Relaxed structures from a DFT study of these cases:
- Fe on Ga's site with added H near the interface of amorphous HfO2 on amorphous InGaZnO4
- Fe on Ga's site near the interface of amorphous HfO2 on amorphous InGaZnO4

They can include metastable forms and reference structures, such as a clean host or a free molecule. Learned potentials proposed many of the starting structures, and made any amorphous part.

A periodic cell (FeGa19HHf40In20O160Zn20, charge +2, net moment 4 μB), relaxed in r2SCAN:
261
Lattice="11 0 0 0 11 0 0 0 26.3517" pbc="T T T"
O 7.807 1.041 0.069
O 5.996 8.396 0.11
In 1.678 9.32 0.233
O 4.341 5.702 0.427
O 5.141 0.077 0.46
Ga 0.827 4.34 0.723
O 3.39 8.27 0.664
In 9.468 2.171 0.884
O 10.332 5.596 0.89
Zn 5.191 2.011 0.985
O 0.181 7.959 1.127
O 7.59 9.767 1.544
Zn 6.957 7.529 1.593
O 7.151 5.451 1.681
In 4.806 9.561 1.82
In 1.853 1.046 1.905
In 9.666 9.557 1.869
O 0.712 10.297 1.861
O 0.728 2.847 1.992
O 1.809 5.368 1.994
Zn 7.221 0.581 2.086
O 3.628 2.16 2.2
In 3.602 6.605 2.181
Ga 8.96 5.518 2.256
O 8.759 7.462 2.321
O 6.568 2.413 2.36
Ga 0.63 6.78 2.488
O 9.195 3.671 2.646
O 9.208 0.878 2.66
Zn 6.133 4.21 2.804
O 5.324 7.739 2.778
O 3.183 10.453 2.831
Zn 2.919 3.787 2.89
O 1.972 7.824 3.158
O 5.827 10.841 3.439
O 4.497 4.894 3.468
Ga 1.615 9.618 3.589
Zn 4.22 0.948 3.703
O 10.444 5.936 3.656
Zn 8.115 2.442 3.811
In 0.081 3.848 3.791
O 10.305 9.291 3.941
O 1.218 0.599 4.109
O 7.681 5.94 4.511
In 9.105 7.6 4.531
In 10.18 0.378 4.59
O 1.98 3.982 4.596
In 5.787 7.095 4.703
Ga 6.81 10.331 4.878
O 3.683 6.801 5.009
O 7.247 8.595 5.028
O 6.811 3.189 5.082
O 10.197 2.614 5.195
O 8.163 0.61 5.252
O 3.75 1.718 5.407
O 2.081 9.426 5.471
In 3.646 4.768 5.554
Ga 7.291 4.761 5.872
In 2.032 0.615 6.091
Zn 5.443 2.133 6.068
Ga 3.012 7.998 6.172
O 5.659 5.543 6.308
O 5.996 0.043 6.41
O 9.904 7.532 6.497
O 10.963 10.736 6.501
Zn 0.402 8.796 6.739
O 4.742 8.455 6.819
Ga 10.64 3.041 6.927
Ga 7.756 0.971 7.074
O 0.094 4.75 7.402
O 8.371 4.856 7.375
O 1.818 7.421 7.439
Ga 4.875 10.123 7.534
O 1.005 1.913 7.62
O 3.298 4.436 7.589
Ga 9.781 6.076 7.565
O 6.473 2.225 7.73
Zn 5.613 6.916 7.688
O 9.201 2.153 7.771
O 3.179 10.793 7.761
Zn 1.758 5.576 8.055
O 8.463 10.619 8.122
In 10.43 0.392 8.433
O 7.268 7.168 8.655
O 0.642 9.545 8.841
In 7.827 3.452 8.921
O 5.782 10.416 9.146
Zn 2.043 2.287 9.152
O 4.562 6.427 9.231
In 7.743 9.057 9.164
Ga 4.227 4.52 9.254
O 10.316 6.631 9.313
Ga 2.403 10.02 9.274
Zn 5.51 1.477 9.387
O 3.948 2.654 9.597
O 6.125 4.462 9.979
Ga 0.001 8.268 10.021
O 3.685 8.919 9.982
O 2.436 5.384 10.065
O 2.165 0.459 10.344
O 7.132 1.965 10.335
O 10.107 0.944 10.399
Ga 3.192 7.127 10.442
O 9.009 3.948 10.624
In 6.366 6.543 10.553
O 9.38 8.997 10.555
Ga 9.668 5.664 10.77
O 1.396 2.772 10.944
O 6.526 8.714 10.923
Fe 5.156 9.881 10.891
O 1.476 7.889 11.082
O 5.009 0.581 11.291
In 8.332 0.644 11.339
Zn 0.626 0.513 11.523
In 3.361 1.846 11.606
Ga 1.774 4.434 11.607
O 8.242 6.465 11.589
Zn 6.879 3.394 11.716
O 4.514 6.82 11.835
O 0.058 5.207 11.885
O 3.574 3.959 12.125
In 9.993 3.214 12.441
H 4.491 8.403 12.538
In 8.87 8.473 12.553
O 0.237 9.863 12.559
O 4.622 9.386 12.65
O 8.088 2.159 12.881
Ga 4.476 5.329 12.89
O 7.973 10.45 12.948
Ga 1.153 8.298 12.99
O 6.226 4.596 13.091
O 10.974 1.536 13.152
O 2.872 0.935 13.437
O 10.534 7.429 13.392
O 1.288 3.918 13.534
O 2.119 6.718 13.541
Zn 7.822 5.852 13.651
O 7.462 7.707 13.804
O 9.438 4.609 13.956
Zn 6.231 9.081 13.962
Zn 10.602 10.758 14.071
Hf 0.311 5.67 14.156
Hf 1.565 2.139 14.435
Zn 3.418 10.257 14.356
Hf 7.625 0.991 14.607
O 4.313 5.544 14.73
O 1.93 8.94 14.759
O 5.828 2.201 15.063
O 4.66 8.388 15.15
Hf 5.73 4.224 15.312
O 6.519 10.472 15.344
O 9.251 0.04 15.351
Hf 3.066 7.133 15.365
O 0.891 0.355 15.606
O 7.327 5.288 15.629
O 8.565 2.422 15.775
O 2.956 2.758 15.805
O 0.244 2.877 15.829
O 1.675 5.593 15.887
O 10.225 6.044 15.87
Hf 9.136 4.356 16.167
O 4.004 10.772 16.163
Hf 4.535 1.581 16.59
Hf 10.192 1.316 16.684
Hf 5.632 9.212 16.805
Hf 1.079 9.658 16.796
O 7.306 8.106 17.002
O 2.216 7.854 17.132
O 5.313 4.074 17.205
O 10.622 8.228 17.164
Hf 1.747 3.452 17.404
Hf 0.52 6.408 17.463
O 10.786 4.315 17.632
O 4.835 7.437 17.683
O 10.403 10.602 17.828
O 8.215 4.717 17.922
O 5.818 1.433 18.061
Hf 6.691 6.206 18.07
Hf 8.884 8.788 18.165
O 2.234 10.269 18.233
O 0.965 1.883 18.334
O 9.264 1.998 18.344
O 3.403 2.388 18.293
O 2.015 5.194 18.57
O 7.858 10.455 18.599
O 5.058 9.851 18.679
Hf 3.421 8.494 19.011
Hf 5.182 3.272 19.183
O 7.996 7.21 19.214
Hf 9.717 3.822 19.314
O 10.478 6.116 19.312
Hf 2.465 0.852 19.63
O 5.695 5.346 19.553
Hf 9.531 0.44 19.673
O 1.533 7.801 19.684
Hf 6.207 0.237 19.825
O 9.859 8.959 19.98
O 6.777 2.546 20.19
O 4.47 1.287 20.358
Hf 1.278 5.787 20.394
O 0.424 0.211 20.547
O 8.507 4.806 20.517
O 4.162 7.607 20.635
O 2.867 9.96 20.58
O 0.351 4.015 20.663
O 9.586 2.238 20.798
O 4.107 3.858 20.789
Hf 9.165 6.694 20.92
O 8.006 0.195 20.981
Hf 0.673 9.157 21.059
O 2.181 2.022 21.31
O 5.901 9.918 21.494
Hf 4.576 5.743 21.587
Hf 7.483 3.549 21.78
O 0.061 7.019 21.756
Hf 0.301 2.241 21.876
O 7.838 7.832 21.876
O 2.459 5.944 21.989
O 6.423 5.226 22.228
Hf 4.04 2.346 22.308
Hf 4.074 9.235 22.252
Hf 7.817 9.779 22.435
O 1.988 8.696 22.586
O 10.021 9.569 22.557
O 3.933 0.231 22.824
O 6.072 2.436 22.878
O 8.859 5.589 22.853
O 4.997 7.391 23.077
O 4.064 4.302 23.201
O 8.624 2.881 23.318
O 0.545 0.815 23.438
O 0.331 3.404 23.51
Hf 1.452 6.973 23.47
Hf 7.174 6.711 23.551
O 8.451 0.079 24.042
O 7.181 8.735 24.134
O 3.187 2.124 24.274
Hf 9.617 4.413 24.378
Hf 10.341 10.414 24.386
O 6.056 0.29 24.548
O 3.882 9.27 24.496
Hf 7.205 2.005 24.614
O 0.015 6.021 24.595
O 2.88 6.351 24.71
Hf 4.059 0.246 24.855
O 5.818 5.823 24.858
O 0.551 8.619 24.888
Hf 1.139 2.065 24.996
Hf 3.945 4.345 25.171
O 8.423 6.325 25.26
Hf 4.519 7.425 25.304
O 5.502 3.034 25.703
O 8.18 3.593 25.673
Hf 7.213 10.019 25.795
O 10.733 0.802 25.915
O 10.694 3.34 25.927
Hf 10.094 7.264 25.886
O 9.246 9.236 25.918
O 2.205 3.688 26.005
O 2.326 0.393 26.109
Zn 6.835 4.893 26.223

A periodic cell (FeGa19HHf40In20O160Zn20, charge +2, net moment 4 μB), relaxed in r2SCAN:
261
Lattice="11 0 0 0 11 0 0 0 26.3517" pbc="T T T"
O 7.863 1.051 0.066
O 6.04 8.417 0.098
In 1.705 9.336 0.234
O 4.386 5.706 0.42
O 5.171 0.101 0.477
O 3.424 8.285 0.649
Ga 0.874 4.344 0.713
In 9.525 2.168 0.871
O 10.391 5.617 0.888
Zn 5.209 2.034 0.972
O 0.199 7.975 1.129
O 7.625 9.785 1.539
O 7.18 5.447 1.648
Zn 6.967 7.51 1.565
In 4.832 9.575 1.818
In 1.878 1.057 1.9
In 9.687 9.539 1.861
O 0.726 10.309 1.868
O 0.745 2.85 1.985
O 1.841 5.367 2.002
Zn 7.235 0.595 2.083
In 3.613 6.626 2.137
O 3.649 2.183 2.211
Ga 8.992 5.527 2.218
O 8.759 7.458 2.328
O 6.565 2.43 2.367
Ga 0.645 6.781 2.484
O 9.223 3.69 2.612
O 9.2 0.929 2.689
Zn 6.137 4.24 2.778
O 5.334 7.744 2.761
O 3.194 10.463 2.834
Zn 2.96 3.812 2.912
O 1.99 7.831 3.148
O 4.528 4.947 3.5
O 5.843 10.847 3.457
Ga 1.623 9.626 3.581
Zn 4.236 0.955 3.699
O 10.456 5.942 3.654
Zn 8.128 2.482 3.773
In 0.094 3.854 3.778
O 10.281 9.294 3.942
O 1.198 0.612 4.109
O 7.659 5.932 4.523
In 9.078 7.598 4.524
In 10.154 0.381 4.586
O 1.992 3.991 4.606
In 5.765 7.056 4.676
Ga 6.782 10.314 4.92
O 6.845 3.189 5.082
O 3.675 6.833 5.073
O 7.203 8.572 5.052
O 10.187 2.645 5.191
O 8.149 0.571 5.293
O 3.744 1.711 5.409
O 2.043 9.442 5.468
In 3.619 4.801 5.595
Ga 7.273 4.765 5.894
Zn 5.446 2.154 6.009
In 1.994 0.637 6.077
Ga 2.986 8.043 6.21
O 5.635 5.535 6.346
O 5.967 0.049 6.462
O 9.878 7.539 6.49
O 10.91 10.749 6.517
Zn 0.354 8.817 6.732
Ga 10.621 3.077 6.921
O 4.685 8.507 6.908
Ga 7.727 0.998 7.077
O 0.066 4.778 7.448
O 8.335 4.903 7.409
O 1.772 7.474 7.467
O 0.977 1.936 7.602
O 3.24 4.467 7.635
Ga 9.756 6.11 7.587
Ga 4.802 10.184 7.585
O 6.459 2.293 7.688
Zn 5.555 6.943 7.697
O 9.179 2.183 7.762
O 3.08 10.804 7.758
Zn 1.72 5.64 8.103
O 8.358 10.686 8.228
In 10.37 0.423 8.439
O 7.19 7.255 8.686
In 7.818 3.474 8.929
O 0.545 9.583 8.886
Zn 2.013 2.349 9.114
Zn 5.504 1.57 9.291
Ga 4.192 4.555 9.279
O 4.519 6.462 9.28
O 10.233 6.684 9.345
In 7.635 9.128 9.272
Ga 2.311 10.027 9.268
O 5.539 10.567 9.282
O 3.93 2.659 9.599
O 6.078 4.467 9.975
O 3.606 8.918 9.976
O 2.401 5.422 10.114
Ga 10.892 8.326 10.084
O 7.106 1.957 10.3
O 2.199 0.458 10.379
O 10.091 0.979 10.41
In 6.336 6.548 10.544
Ga 3.152 7.144 10.532
O 9.269 9.037 10.642
O 8.945 3.979 10.651
Ga 9.601 5.699 10.797
O 1.353 2.818 10.895
O 6.412 8.789 11.016
Fe 4.918 9.884 10.963
O 1.407 7.913 11.075
In 8.314 0.654 11.349
Zn 0.617 0.544 11.538
In 3.291 1.924 11.57
Ga 1.694 4.467 11.639
O 8.17 6.491 11.616
O 5.12 0.719 11.658
Zn 6.848 3.372 11.715
O 10.986 5.229 11.901
O 4.561 6.797 11.91
O 3.496 3.972 12.12
In 9.927 3.21 12.465
O 0.207 9.893 12.535
H 5.089 0.543 12.61
In 8.662 8.488 12.64
O 4.332 9.506 12.569
O 8.008 2.164 12.879
Ga 4.483 5.244 12.893
Ga 1.052 8.296 12.962
O 7.94 10.499 12.99
O 6.209 4.557 13.107
O 10.893 1.532 13.161
O 2.798 0.992 13.366
O 2.023 6.668 13.439
O 10.404 7.462 13.396
Zn 5.508 8.164 13.356
O 1.191 3.897 13.553
Zn 7.784 5.802 13.713
O 7.222 7.638 13.825
O 9.403 4.593 13.978
Zn 10.428 10.735 14.016
Hf 0.23 5.693 14.15
Zn 3.3 10.25 14.205
Hf 1.515 2.121 14.473
Hf 7.493 0.963 14.625
O 4.291 5.541 14.715
O 1.885 8.875 14.663
O 5.711 2.257 15.015
O 4.65 8.33 15.119
Hf 2.994 7.116 15.259
Hf 5.684 4.227 15.392
O 9.064 10.902 15.353
O 0.758 0.321 15.51
O 7.349 5.21 15.65
O 8.494 2.362 15.72
O 6.145 10.837 15.679
O 2.954 2.66 15.819
O 1.647 5.638 15.818
O 0.175 2.797 15.899
O 10.196 6.02 15.907
O 3.442 10.72 16.078
Hf 9.18 4.28 16.204
Hf 4.572 1.288 16.507
Hf 10.072 1.191 16.591
Hf 5.798 9.046 16.7
Hf 1.287 9.721 16.744
O 7.487 8.094 16.896
O 2.381 7.867 17.087
O 10.793 8.256 17.117
O 5.388 4.237 17.307
Hf 1.791 3.365 17.464
Hf 0.591 6.406 17.451
O 10.878 4.326 17.634
O 5.031 7.376 17.749
O 10.509 10.605 17.801
O 8.288 4.631 17.948
O 5.871 1.454 18.02
Hf 6.736 6.115 18.123
Hf 9.023 8.763 18.122
O 3.484 2.279 18.244
O 9.346 1.989 18.292
O 2.258 10.254 18.335
O 2.107 5.154 18.536
O 5.14 9.878 18.49
O 1.04 1.955 18.586
O 7.988 10.429 18.551
Hf 3.549 8.49 18.988
Hf 5.226 3.205 19.148
O 8.101 7.192 19.168
Hf 9.83 3.791 19.309
O 10.579 6.117 19.302
Hf 9.666 0.423 19.64
O 1.659 7.768 19.648
Hf 6.319 0.235 19.74
Hf 2.567 0.843 19.665
O 5.824 5.302 19.656
O 9.975 8.931 19.953
O 6.852 2.5 20.151
O 4.567 1.267 20.348
Hf 1.385 5.769 20.371
O 8.626 4.786 20.529
O 0.518 0.167 20.59
O 4.276 7.581 20.606
O 3.011 9.919 20.583
O 0.437 4.025 20.696
O 9.695 2.207 20.755
O 4.171 3.825 20.774
O 8.109 0.172 20.92
Hf 9.253 6.698 20.898
Hf 0.791 9.12 21.017
O 2.272 1.994 21.357
O 5.984 9.919 21.423
Hf 4.675 5.717 21.573
Hf 7.535 3.533 21.73
O 0.163 7.022 21.727
O 7.898 7.831 21.839
Hf 0.386 2.231 21.867
O 2.553 5.939 21.973
Hf 4.18 9.23 22.234
Hf 4.125 2.332 22.31
O 6.515 5.204 22.259
Hf 7.898 9.777 22.39
O 2.076 8.69 22.576
O 10.066 9.554 22.555
O 4.028 0.225 22.824
O 8.963 5.651 22.849
O 6.158 2.415 22.865
O 5.079 7.388 23.061
O 4.148 4.286 23.194
O 8.708 2.897 23.253
O 0.608 0.812 23.443
Hf 1.532 6.968 23.442
O 0.407 3.398 23.506
Hf 7.254 6.723 23.54
O 8.507 0.114 24.014
O 7.252 8.757 24.108
O 3.254 2.118 24.283
Hf 9.694 4.418 24.332
Hf 10.395 10.418 24.362
O 3.955 9.267 24.486
O 6.11 0.303 24.569
Hf 7.303 1.99 24.573
O 0.098 6.022 24.587
O 2.953 6.341 24.692
Hf 4.115 0.239 24.856
O 5.889 5.847 24.858
O 0.61 8.631 24.877
Hf 1.198 2.067 24.995
Hf 3.998 4.348 25.16
O 8.489 6.342 25.255
Hf 4.581 7.428 25.283
O 8.247 3.593 25.612
O 5.567 3.068 25.711
Hf 7.271 10.024 25.784
O 10.785 0.81 25.914
O 10.747 3.353 25.915
Hf 10.157 7.271 25.855
O 9.296 9.248 25.905
O 2.263 3.687 26.01
O 2.373 0.392 26.115
Zn 6.874 4.845 26.195

A periodic cell (FeGa19HHf40In20O160Zn20, charge +2, net moment 4 μB), relaxed in r2SCAN:
261
Lattice="11 0 0 0 11 0 0 0 26.3517" pbc="T T T"
O 7.875 1.049 0.067
O 6.052 8.407 0.096
In 1.717 9.322 0.231
O 4.391 5.704 0.429
O 5.18 0.092 0.476
Ga 0.879 4.336 0.71
O 3.436 8.276 0.657
In 9.546 2.155 0.883
O 10.393 5.604 0.886
Zn 5.222 2.027 0.98
O 0.205 7.967 1.121
O 7.632 9.777 1.534
O 7.192 5.443 1.646
Zn 6.979 7.51 1.575
In 4.84 9.57 1.823
In 1.888 1.047 1.9
In 9.695 9.543 1.856
O 0.738 10.3 1.857
O 0.742 2.838 1.979
O 1.847 5.358 1.996
Zn 7.252 0.595 2.073
O 3.656 2.171 2.204
Ga 9 5.516 2.222
In 3.626 6.617 2.164
O 8.774 7.452 2.323
O 6.572 2.424 2.393
Ga 0.65 6.77 2.474
O 9.218 3.675 2.632
O 9.22 0.897 2.668
Zn 6.145 4.244 2.771
O 5.351 7.741 2.772
O 3.202 10.455 2.839
Zn 2.959 3.796 2.904
O 1.99 7.824 3.137
O 5.851 10.847 3.433
O 4.526 4.915 3.488
O 10.462 5.933 3.648
Ga 1.619 9.618 3.57
Zn 4.248 0.954 3.702
Zn 8.109 2.483 3.809
In 0.101 3.846 3.778
O 10.304 9.293 3.934
O 1.208 0.616 4.094
O 7.661 5.949 4.537
In 9.097 7.597 4.516
In 10.165 0.385 4.573
O 1.997 3.986 4.601
In 5.781 7.112 4.713
Ga 6.806 10.341 4.893
O 3.675 6.824 5.015
O 7.244 8.605 5.039
O 6.84 3.204 5.138
O 10.211 2.636 5.197
O 8.154 0.621 5.265
O 3.747 1.713 5.407
O 2.037 9.431 5.45
In 3.641 4.8 5.568
Ga 7.27 4.795 5.916
In 2 0.636 6.064
Zn 5.428 2.164 6.066
Ga 2.984 8.024 6.162
O 5.969 0.061 6.418
O 5.64 5.587 6.358
O 9.899 7.525 6.478
O 10.925 10.747 6.492
Zn 0.365 8.809 6.717
O 4.701 8.492 6.828
Ga 10.65 3.062 6.927
Ga 7.72 1.011 7.068
O 0.076 4.768 7.448
O 1.8 7.464 7.449
O 8.311 4.949 7.452
Ga 4.809 10.171 7.526
O 0.996 1.92 7.616
O 3.266 4.48 7.606
Ga 9.779 6.103 7.583
O 6.443 2.258 7.741
Zn 5.521 6.963 7.739
O 3.079 10.766 7.727
O 9.185 2.192 7.753
Zn 1.738 5.628 8.086
O 8.379 10.671 8.167
In 10.375 0.407 8.405
O 7.087 7.359 8.809
In 7.825 3.454 8.93
O 0.535 9.554 8.855
Zn 2.035 2.254 9.155
Ga 2.304 9.981 9.227
O 5.563 10.471 9.204
Ga 4.193 4.521 9.26
O 4.521 6.417 9.314
O 10.228 6.686 9.342
In 7.539 9.247 9.319
Zn 5.518 1.498 9.417
O 3.933 2.666 9.599
O 6.096 4.43 9.994
O 3.608 8.88 9.96
O 2.379 5.413 10.111
Ga 10.862 8.338 10.081
O 7.182 1.934 10.313
O 2.252 0.407 10.366
O 10.175 0.948 10.378
Ga 3.141 7.127 10.531
In 6.349 6.476 10.582
O 9.236 9.042 10.648
O 8.961 3.974 10.66
Ga 9.613 5.692 10.789
O 1.387 2.769 10.936
Fe 4.699 10.058 10.979
O 1.388 7.917 11.073
O 6.426 9.036 11.203
O 5.06 0.716 11.435
In 8.437 0.688 11.371
Zn 0.688 0.563 11.557
In 3.352 1.927 11.623
Ga 1.688 4.445 11.63
O 8.191 6.497 11.625
Zn 6.845 3.35 11.718
O 10.993 5.235 11.909
O 4.598 6.816 11.915
H 6.855 9.633 11.917
O 3.483 3.992 12.151
In 9.915 3.25 12.503
O 0.176 9.877 12.523
O 4.171 9.542 12.576
In 8.759 8.45 12.68
O 7.995 2.155 12.896
Ga 4.482 5.26 12.912
O 7.79 10.435 12.868
Ga 1.086 8.304 12.96
O 10.82 1.521 13.139
O 6.212 4.562 13.107
O 2.655 1.003 13.342
Zn 5.444 8.205 13.336
O 2.047 6.666 13.442
O 10.447 7.463 13.443
O 1.144 3.884 13.573
Zn 7.754 5.832 13.754
O 7.197 7.677 13.776
O 9.382 4.623 13.999
Zn 10.421 10.728 14.007
Hf 0.247 5.692 14.177
Zn 3.287 10.314 14.182
Hf 1.436 2.114 14.5
Hf 7.375 0.979 14.59
O 4.299 5.547 14.734
O 1.883 8.881 14.666
O 5.625 2.26 15.014
O 4.668 8.327 15.131
O 8.967 10.894 15.248
Hf 3.003 7.139 15.269
Hf 5.686 4.229 15.405
O 0.675 0.318 15.504
O 8.36 2.348 15.725
O 7.344 5.226 15.68
O 6.077 10.839 15.693
O 2.863 2.638 15.847
O 1.654 5.656 15.824
O 0.019 2.778 15.882
O 10.199 6.001 15.93
O 3.351 10.745 16.066
Hf 9.191 4.248 16.209
Hf 9.948 1.149 16.547
Hf 4.532 1.277 16.523
Hf 5.822 9.025 16.709
Hf 1.294 9.739 16.739
O 7.511 8.074 16.886
O 2.394 7.881 17.097
O 10.803 8.254 17.117
O 5.37 4.219 17.31
Hf 1.785 3.358 17.514
Hf 0.598 6.409 17.463
O 10.898 4.32 17.64
O 5.053 7.367 17.754
O 10.489 10.606 17.771
O 5.857 1.447 18.02
O 8.303 4.61 17.953
Hf 6.756 6.098 18.119
Hf 9.033 8.749 18.125
O 9.338 1.981 18.275
O 3.477 2.266 18.259
O 2.244 10.265 18.347
O 5.131 9.875 18.479
O 7.985 10.42 18.522
O 2.122 5.15 18.552
O 1.033 1.986 18.672
Hf 3.552 8.488 18.993
Hf 5.23 3.195 19.156
O 8.11 7.181 19.171
Hf 9.844 3.768 19.308
O 10.583 6.116 19.305
Hf 9.685 0.41 19.63
O 1.66 7.764 19.65
Hf 6.325 0.23 19.734
Hf 2.57 0.837 19.691
O 5.84 5.281 19.652
O 9.983 8.96 19.943
O 6.857 2.483 20.152
O 4.572 1.259 20.357
Hf 1.389 5.768 20.384
O 8.636 4.764 20.526
O 0.53 0.158 20.599
O 4.281 7.567 20.602
O 3.023 9.909 20.586
O 9.706 2.189 20.744
O 0.433 4.032 20.716
O 4.176 3.818 20.781
O 8.12 0.154 20.899
Hf 9.256 6.671 20.907
Hf 0.793 9.115 21.025
O 2.28 1.99 21.38
O 5.992 9.912 21.418
Hf 4.68 5.71 21.576
Hf 7.538 3.524 21.73
O 0.164 7.02 21.73
O 7.91 7.821 21.837
Hf 0.389 2.227 21.871
O 2.559 5.935 21.982
Hf 4.19 9.222 22.24
Hf 4.134 2.326 22.321
O 6.521 5.198 22.258
Hf 7.908 9.769 22.382
O 2.086 8.684 22.578
O 10.077 9.546 22.553
O 4.038 0.214 22.829
O 8.966 5.64 22.847
O 6.167 2.41 22.87
O 5.088 7.381 23.061
O 8.722 2.885 23.243
O 4.157 4.281 23.201
O 0.614 0.806 23.443
O 0.417 3.391 23.51
Hf 7.254 6.719 23.542
Hf 1.538 6.965 23.453
O 8.516 0.11 24.006
O 7.258 8.754 24.101
O 3.267 2.108 24.289
Hf 9.702 4.408 24.33
Hf 10.401 10.411 24.363
O 3.963 9.257 24.491
O 6.12 0.298 24.571
Hf 7.318 1.981 24.573
O 0.1 6.015 24.587
O 2.956 6.336 24.698
Hf 4.124 0.23 24.862
O 5.891 5.839 24.861
O 0.617 8.621 24.874
Hf 1.206 2.057 24.997
Hf 4.008 4.342 25.17
O 8.489 6.339 25.252
Hf 4.586 7.42 25.297
O 8.252 3.591 25.599
O 5.576 3.064 25.722
Hf 7.276 10.016 25.783
O 10.794 0.799 25.912
O 10.751 3.342 25.915
Hf 10.158 7.264 25.855
O 9.302 9.242 25.898
O 2.269 3.68 26.009
O 2.381 0.381 26.113
Zn 6.884 4.841 26.194
